Computed values

TiN(100) (clean surface), reaction [C2H3O2]* + MoCl5 → Cl* + [C2H3O2]MoCl4* at a full inhibitor layer of acetic acid (bound by AcOH → C2H3O2* + ½ H2; 5.6 per nm²), A = 1.78 nm², P = 10 Pa by transition-state theory on rev-vdW-DF2//r²SCAN+rVV10 (remark: not checked against measurements; each molecule is taken to wait as the bound ion; from a constrained structure, not a true saddle; the adsorbed precursor is ionized, so this holds only at about one per cell; with estimated vibrations) => Arrhenius activation energy of the reaction from the adsorbed state at 400 °C 0.89 eV, lg(k/s⁻¹) for the reaction starting from the adsorbed state, 400 °C 4.1, log10 of the forward turnover frequency in s⁻¹ at 400 °C, neglecting the reverse reaction 1.2
one Rh atom on free-standing monolayer 1T-ZrS2 with two S vacancies, one in each face and as close as they can be by rev-vdW-DF2 on r²SCAN+rVV10 geometries (remark: the same calculation in r2SCAN+rVV10 missed its lab check; the empty opening is metastable) => binding energy at the most stable site, relative to the free atom (positive = bound) 6.28 eV, E_TS − E_free atom for penetration through the sheet -5.26 eV, relative energy of the deepest site (zero: adatom on pristine sheet) -1.32 eV, energy at the through-sheet saddle point with respect to an adatom on the defect-free sheet -0.30 eV
Sn adatom on free-standing graphene with a divacancy having 4 edge C atoms substituted by O, adsorbed state, relaxed by r²SCAN+rVV10 => Bader charge of Sn 1.26 e, Sn magnetic moment (Hirshfeld) 0.00 Bohr magnetons, total spin magnetic moment 0 Bohr magnetons, shortest Sn–O interatomic distance 2.04 angstrom, shortest Sn–C interatomic distance 2.21 angstrom
pair of neutral Ne and Sc atoms in vacuum, collision: head-on, energy: CM frame, electronic state: lowest found by scalar-relativistic MP2 (remark: not checked against measurements) => distance of closest approach r_0 at E = 1000 eV 0.3944 angstrom, distance of closest approach r_0 at E = 3000 eV 0.2409 angstrom
reaction TaH(Cp)* → TaH* + (Cp)* on Si-terminated TaSi2(10-12) by optB88-vdW//rev-vdW-DF2 (remark: the same calculation in rev-vdW-DF2 missed its lab check) => energy barrier for the surface reaction from the adsorbed initial state 2.85 eV
copper dialuminide (CuAl₂) (I4/mcm), C hopping between interstitial positions, highest saddle point along the three-dimensional migration path, C adjacent to 2 Al and 2 Cu by r2SCAN => Bader charge on C -1.93 e, Bader atomic volume of carbon 14.5 Å³
(2×2)-O_fcc/Ir(111) at θ_O = 0.25, C atom (in C6H15O3Si; bonded to 2 H, O and C; C-O 1.45 Å, C-C 1.51 Å) of reacted Si(OEt)4 (split into C6H15O3Si (on Ir and O) and C2H5O (on Ir)), adsorption density 0.98 nm⁻² by r²SCAN on r²SCAN+rVV10 geometries (remark: other products may be lower) => atoms-in-molecules (AIM) charge on C in the ground state 0.46 e, final-state partial charge on C from Bader analysis, including the charge of the core hole -0.59 e, adsorbate Bader electron gain in the core-hole state (overstates charge transfer) 0.47
gas-phase dissociative electron attachment e⁻ + AlMe2(dmae) → AlMe2 + dmae⁻, dmae: 2-dimethylaminoethoxo by r²SCAN-D4//ωB97X-D3(BJ) (remark: not checked against measurements) => thermochemical threshold at 0 K 3.91 eV
Br₂/Si(111):H, with each top-layer Si bonded to a single H, adsorbed without dissociation, 0.87/nm² by HSE06-D3//r²SCAN+rVV10 (remark: not checked against measurements; at best metastable, as a reacted form is lower in r2SCAN+rVV10) => binding energy to the surface (negative if bound) -0.37 eV
low-density amorphous InGaZnO₄ (5.24 g/cm³), O atom (bonded to 1 In and 3 Zn; 3.34 Å from the defect) at an O vacancy holding one H (charge +1; as H on metal; the missing O was bonded to 2 Ga and 1 Zn; nearest metals Ga at 1.8 Å, Ga at 1.9 Å, Zn at 2.6 Å, Zn at 3.0 Å and Zn at 3.2 Å) by HSE06 on r²SCAN geometries (remark: such values missed their lab check; a learned potential made the glass) => oxygen-17 quadrupolar coupling C_Q -2.18 MHz
gas-phase dissociation SnMeEt⁺ → SnMe + C2H5⁺ by ωB97M-V//ωB97X-D3(BJ) (remark: not checked against measurements) => reaction energy for dissociation at 0 K 2.65 eV
wurtzite-structure AlN with 33.3% of its cation sites occupied by Lu, (0001) film, -2% epitaxial strain, one Al₃₂Lu₁₆N₄₈ SQS supercell by r²SCAN+rVV10 (remark: not checked against measurements) => c-axis longitudinal speed of sound under open-circuit conditions 6.85 km s⁻¹
the gas-phase dissociative ionization e⁻ + B(vinyl)Cl2 → BCl2 + C2H3⁺ + 2 e⁻ by CCSD(T)//ωB97X-D3(BJ) (remark: not checked against measurements) => thermochemical threshold at 0 K 13.59 eV
the gas-phase dissociative electron attachment e⁻ + AsHBr2 → AsHBr + Br⁻ by PBE0-D3(BJ)//ωB97X-D3(BJ) (remark: not checked against measurements) => thermochemical threshold at 0 K -0.64 eV
gaseous CHFClI, name: chlorofluoroiodomethane by PBE0-D3(BJ)//ωB97X-D3(BJ) (remark: not checked against measurements; not a one-electron transition, so may not be a spectrum's first strong band) => anion VDE (anion is a weakly bound complex of fragments) 3.34 eV
phosphosilicate glass (P/Si molar ratio 0.125, simulated as Si₃₂P₄O₇₄), reaction P-O + H2O → P-OH + H-O of one molecule with one P-O bond, in the pre-reaction complex at a representative 1.54 Å P–O bond, attacked P coordinated by 4 O, leaving O by 1 P and 1 Si at 157° to the bond by r²SCAN+rVV10 (remark: the glass is a bond-switching model; other bonds change too) => internuclear distance r between the attacked phosphorus and the leaving oxygen 1.53 angstrom, separation between the P under attack and the incoming molecule's O 2.90 angstrom, distance d(O–H) between the molecule's O and the H being transferred 1.03 angstrom, r(leaving O···transferred H) 3.22 angstrom
Al impurity replacing Hf at the 180° DW on (100) in the polar o-phase (Pca2_1) of HfO₂, tetragonal mode preserved across the wall, polar layers in registry, charge state -1, defect at (0.5, 0, 0.5) in the nonpolar parent cell, one defect per 51 Å² of wall, wall motion with O remaining inside its cation tetrahedron by LDA on r²SCAN+rVV10 geometries (remark: not checked against measurements; depends on the cell's width) => domain-wall motion barrier without the defect, for the same wall area 0.316 eV
SiF₄* -> SiF₃* + F* on RhSi(011) with the MnP structure, Si-terminated, in the b < a < c setting by rev-vdW-DF2 (remark: this method missed its lab check) => energy barrier for the surface reaction from the adsorbed initial state 0.69 eV, transition-state energy relative to the gas-phase reactant 0.46 eV
Ru_ad on Ru/Si-terminated RuSi(211) (CsCl type), unreconstructed by PBEsol + transition-state theory with r²SCAN vibrations (remark: the same calculation in r2SCAN missed its lab check on pure metals' adatoms; its lowest form is Ru on Si's site plus Si adatom; a lower path may exist; uses lower magnetic states in which it wasn't relaxed; this ideal face wouldn't be stable in equilibrium) => log₁₀(D_⊥ / cm² s⁻¹) of the defect at 300 °C, perpendicular to [01-1] -17.3, log10 of the surface diffusion coefficient for mass transport times layer thickness, δD_s in cm³/s, at 100 °C across [01-1] for the stoichiometric crystal -61.3, log10 of the surface diffusion coefficient for mass transport times layer thickness, δD_s in cm³/s, at 300 °C across [01-1] for the stoichiometric crystal -43.0, log10 of the surface diffusion coefficient for mass transport times layer thickness, δD_s in cm³/s, at 400 °C across [01-1] for the stoichiometric crystal -37.9
gas-phase dissociation GaCl2(dmp)⁻ (rearranged) → GaCl(dmp) + Cl⁻, dmp: 3-dimethylaminopropyl by ωB97M-V//ωB97X-D3(BJ) (remark: not checked against measurements) => reaction energy for dissociation at 0 K 1.23 eV
cubic scandium oxide, Zr replacing Sc, lowest formation energy configuration for each q by HSE06 (remark: not checked against measurements) => ε(-1/+1) − E_v 5.22 eV, shift per unit pressure of the (+1/-1) defect level measured from the valence band edge, E_T − E_V 14 meV/GPa, linear pressure coefficient of E_CBM − ε(+1/-1) -6 meV/GPa
O vacancy near the interface of HfO₂/SiO₂ on Si(001), 0.7 Å into the amorphous SiO2 from interface 1, the upper (001) face of Si against SiO2, total charge 0, reaction: Si-Si + HF → Si-F + H-Si by r²SCAN+rVV10 (remark: one path at one site in one model; an end point may not be fully relaxed; not checked against measurements) => back-reaction barrier, E_b,rev 2.77 eV
W adatom on a free-standing 1H-WSe₂ monolayer containing a single top-layer Se vacancy, deposited from above, final relaxed position by r²SCAN+rVV10 => Bader charge of W 0.33 e, W magnetic moment (Hirshfeld) 1.52 Bohr magnetons, total spin magnetic moment 2 Bohr magnetons, closest W-W contact 2.51 angstrom
amorphous Si2N2O, reaction Si-O + NH3 → Si-NH2 + H-O of one molecule with one Si-O bond, at one 1.63 Å bond picked for a low transition state, with the attacked Si bonded to 3 O and 1 N, and the leaving O to 2 Si at an angle of 120° to the bond, at the transition state by r²SCAN+rVV10 (remark: a learned potential made the glass; the attacked bond doesn't fully break) => imaginary frequency ν‡ with the rest of the glass network frozen 931 1/cm, internuclear distance r between the attacked silicon and the leaving oxygen 1.94 angstrom, separation between the Si under attack and the incoming molecule's N 1.81 angstrom, distance d(N–H) between the molecule's N and the H being transferred 1.37 angstrom, r(leaving O···transferred H) 1.14 angstrom